First-principles data

quartz (SiO2) (P3221, trigonal), Zr_Si-O_i, net spin 1 μB at charge +1 and 0 μB at charge 0 by r²SCAN (remark: it has rearranged away from the named sites; such values missed their lab check) => structural relaxation energy of the q = 0 state from the atomic positions of the q = +1 state 2.80 eV
single S adatom on bare Ti-terminated TiN(111) by transition-state theory on RPBE with rev-vdW-DF2's prefactor (remark: the same calculation in r2SCAN+rVV10 missed its lab check on barriers; the program warned about an electronic state; the slab's magnetism may be an artefact; only a scale, as the barrier is under 3 kT) => site-to-site jump frequency per path along the easiest direction at 400 °C 1.3e+11 s⁻¹
orthorhombic HfO2 (Pca21, orthorhombic), C_O-Zr_Hf, charge -1, spin 1/2, on the O site with 4 Hf at a mean 2.18 Å, about C1 symmetry, nucleus: O with 4 Hf at 2.12 to 2.27 Å, 2.53 Å from the atom with the most spin by r2SCAN on HSE06 geometries (remark: this charge is never the stable one; the electron may be partly the host's own; in a test radical the isotropic part was over 25% off the all-electron value) => isotropic part of the ¹⁷O hyperfine tensor -35.9 MHz, anisotropic part b of the ¹⁷O hyperfine interaction (A∥ = a_iso + 2b) -10.6 MHz
diamond cubic Si (Fd-3m, cubic), Ag_Si, charge +1, spin 1, about Cs symmetry, nucleus: Si with 4 Si at 2.35 to 2.36 Å, 5.84 Å from the atom with the most spin, mean of 4 alike by DD-PBE0 on HSE06 geometries (remark: the ground state is unsure; the isotropic part lacks core polarization) => isotropic hyperfine constant a(²⁹Si) -3.11 MHz, anisotropic HF interaction constant b for ²⁹Si (defined by A∥ = a + 2b) -1.11 MHz